Task: estimate the PBE result for SrMgO2 (001) (Pnma) (17.1 Å film).
Answer: ionization potential 5.55 eV

Q: What does PBE+D3(BJ) give for PtPI (P3m1)?
A: The average volume per atom is 21.1 Å³ per atom.

Task: estimate the SevenNet-0 (machine-learned potential) result for orthorhombic tridymite (SiO2) (C2221).
Answer: ΔHf -2.84 eV atom⁻¹
Experiment gives SiO2 (cristobalite) a formation enthalpy of -909.5 kJ/mol, or -3.142 eV/atom (298 K, marked uncertain).

Task: estimate the PBE result for MgZnTe2 (Pmc21).
Answer: cell parameter a 4.469 Å, b lattice parameter 7.791 Å, c-axis length 7.352 Å, density 4.474 g/cm³, average nearest-neighbor distance 2.713 Å and minimum interatomic distance 2.677 Å

Task: estimate the LDA result for RbCuBr3 (010) (Pbcn) (12.2 Å film) (remark: not the ground state).
Answer: magnetic moment per atom 0.00 μB per atom

Task: estimate the r²SCAN+rVV10 result for Al5InGa2N6As2 (Imm2) (remark: doubtful: it includes the strain energy of another functional's geometry).
Answer: ΔE_mix vs. Amm2 In3GaN3As and Amm2 Al3GaN3As -31.81 meV per atom

Q: What does LDA give for a freestanding sheet of GeSb2S2Te2 (R3m) (1 layer) (remark: doubtful: it includes the strain energy of another functional's geometry)?
A: The ΔHf is -0.11 eV atom⁻¹.

Q: What does HSE03 give for HfZrO4 (001) (P21/c) (10.7 Å film)?
A: The calculated bandgap is 4.85 eV.

Task: estimate the r2SCAN result for the neutral point defect Se_Ni in ullmannite-type NiSbSe (24-atom cell).
Answer: density of states within about 0.4 eV of the Fermi energy 0.434 states/eV per atom

Task: estimate the PET-OMAD-S (machine-learned potential) result for the neutral point defect Al_C (next to 3 Nb and 3 Ti) in Ti3NbAl2C2 (P3m1) (32-atom cell, from the pure elements).
Answer: defect formation enthalpy ΔHf 5.92 eV

Task: estimate the PBE result for SnSi3C2Ge2 (P3m1).
Answer: cell parameter a 3.644 Å, c-axis length 12.11 Å, density 4.439 g/cm³, average nearest-neighbor distance 2.080 Å and minimum interatomic distance 1.889 Å

Task: estimate the PBEsol result for AuCuSn2 (11-20) (P-6m2) (4.2 Å film) (remark: doubtful).
Answer: density of states within about 0.2 eV of the Fermi energy 0.414 states/eV per atom